Ta₂As₃P (space group Cm) (ε = +2% along [001], all other strain components zero) was studied in PBEsol, where its mean distance to the nearest neighbour equals 2.576 Å, its shortest distance from As to its first shell of neighbours equals 2.426 Å and its longest distance from As to its first shell of neighbours equals 2.986 Å.

Within LDA, MoReC2Se2 (space group P2/m) (on the lattice of MoCrC2Se2) is found to have a mean distance to the nearest neighbour of 2.115 Å and a mean distance from the Re site to its 2 nearest neighbours of 1.929 Å.

Si3C (space group P3m1) (+2.4% biaxial strain in the (0001) plane, other dimensions held) was studied in r2SCAN, where its mean distance to the nearest neighbour equals 2.064 Å, its shortest distance from Si to its first shell of neighbours equals 1.934 Å and its longest distance from Si to its first shell of neighbours equals 2.367 Å.

Within PBE, a sheet of GaSb is found to have a mean distance to the nearest neighbour of 2.570 Å, a height between the outermost atoms of 0.000 Å, a lattice constant a of 4.451 Å and a mean distance from the Sb site to its 3 nearest neighbours of 2.570 Å.

Within PBEsol, W2CoNi (space group P4/mmm) (on the lattice of Fe2CoNi) is found to have a mean distance to the nearest neighbour of 2.426 Å and a mean distance from the W site to its 14 nearest neighbours of 2.588 Å.

GeSi₅ (space group P3m1) (ε = +2% along [0001], all other strain components zero) was studied in PBE, where its mean distance to the nearest neighbour equals 2.394 Å, its shortest distance from Si to its first shell of neighbours equals 2.389 Å and its longest distance from Si to its first shell of neighbours equals 2.459 Å.

Within PBE, BaSr₂MgGe₂O₈ (space group P3̄m1) (with the lattice vectors of BaSr₂MgSi₂O₈) is found to have a mean distance to the nearest neighbour of 1.927 Å and a mean distance from the Ge site to its 4 nearest neighbours of 1.758 Å.

Ga₄AlAs₅ (space group I4̄m2) (with the lattice vectors of Ga₄AlP₅) was studied in PBE, where its mean distance to the nearest neighbour equals 2.383 Å and its mean distance from the As site to its 4 nearest neighbours equals 2.384 Å.

Within PBE, LaYTa₂O₈ (space group P2) (sheared by +3% between the [010] and [100] axes) is found to have a mean distance to the nearest neighbour of 2.004 Å, a shortest distance from O to its first shell of neighbours of 1.881 Å and a longest distance from O to its first shell of neighbours of 2.223 Å.

Within PBE, MgO (space group P63mc) (on the lattice of ZnO) is found to have a mean distance to the nearest neighbour of 1.997 Å and a mean distance from the Mg site to its 4 nearest neighbours of 2.000 Å.

Within r2SCAN, SnSi₃O₈ (space group Cmmm) (sheared by +3.38% between the [010] and [001] axes) is found to have a mean distance to the nearest neighbour of 1.795 Å, a shortest distance from O to its first shell of neighbours of 1.761 Å and a longest distance from O to its first shell of neighbours of 2.174 Å.

In₄Se₃S (space group P3m1) was studied in PBE+D3(BJ), where its mean distance to the nearest neighbour equals 2.629 Å, its lattice constant a equals 3.992 Å, its lattice constant c equals 16.73 Å and its mean distance from the In site to its 4 nearest neighbours equals 2.670 Å.

Within PBE, SrIn₂ (space group P6₃/mmc) (ε = +2% along [11̄00], all other strain components zero) is found to have a mean distance to the nearest neighbour of 3.169 Å, a shortest distance from In to its first shell of neighbours of 3.053 Å and a longest distance from In to its first shell of neighbours of 3.868 Å.

Within PBEsol, BiFeO₃ (space group R3c) (+1.5% equibiaxial strain in (0001), other strain components zero) (remark: not the ground state) is found to have a mean distance to the nearest neighbour of 2.045 Å, a shortest distance from Bi to its first shell of neighbours of 2.361 Å and a longest distance from Bi to its first shell of neighbours of 2.462 Å.

CoCuGe₂ (space group Pmn2₁) (+1% equibiaxial strain in (100), other strain components zero) was studied in PBEsol, where its mean distance to the nearest neighbour equals 2.355 Å, its shortest distance from Ge to its first shell of neighbours equals 2.337 Å and its longest distance from Ge to its first shell of neighbours equals 2.862 Å.

BaTiO₃ (space group Pm3̄m) (with the lattice vectors of SrTiO₃) was studied in PBEsol, where its mean distance to the nearest neighbour equals 2.105 Å and its mean distance from the Ba site to its 12 nearest neighbours equals 2.749 Å.